Computed values

- CoFe2V3O8 (R-3m): r²SCAN computed energy band gap 0.00 eV
- LiYTe2 (P3m1): r²SCAN computed energy band gap 1.75 eV
- CsRb3AuI3 (Pm-3m): r²SCAN+rVV10 computed energy band gap 3.77 eV
- NaCa2Tl (Fm-3m): HSE06 computed energy band gap 0.00 eV
- Na5Mn4O10 (P1): r²SCAN+U computed energy band gap 0.68 eV
- SrHgSiS4 (Ama2): r²SCAN+rVV10 computed energy band gap 2.27 eV
- lutetium tantalate (P2_1/c): GW (G0W0@r²SCAN) computed energy band gap 5.67 eV
- Rb2ScInF6 (Fm-3m): HSE06 computed energy band gap 4.77 eV
- RbNa2ScF6 (R3c): r²SCAN computed energy band gap 7.37 eV
- ZnGaAsTe (Pmn2_1), start: r²SCAN: GW (G0W0@r²SCAN) computed energy band gap 1.68 eV
- V3Fe4Cu (Cmmm): r²SCAN computed energy band gap 0.00 eV
- phosphorus trichloride (P-1): DD-RSH-CAM computed energy band gap 6.80 eV
- K3Li9Bi4 (Pm-3m): HSE06 computed energy band gap 0.29 eV
- BaSrI4 (Pmc21): HSEsol computed energy band gap 4.54 eV
- CaCuAlN2 (P2/m): r²SCANh computed energy band gap 1.53 eV
- Ho5Tl3 (I4/mcm): r²SCAN (remark: 4f levels left out) computed energy band gap 0.00 eV
- HgFeO3 (R-3c): r²SCAN computed energy band gap 0.00 eV
- scheelite-type LiBiF4: HSE06 computed energy band gap 6.26 eV
- Cu4NbS4Cl (I-4): HSE06 computed energy band gap 2.22 eV
- CsKCl2 (Fm-3m): r²SCAN0 computed energy band gap 7.50 eV
- CsLa2CuSe6 (C2/m): HSE06 computed energy band gap 0.76 eV
- RbAl(SeO4)2 (C2/m): HSE06 computed energy band gap 5.67 eV
- Na2NiF4 (P2_1/c): r²SCAN+U computed energy band gap 5.17 eV
- SrHfS2 (P63/mmc): HSE06 computed energy band gap 0.00 eV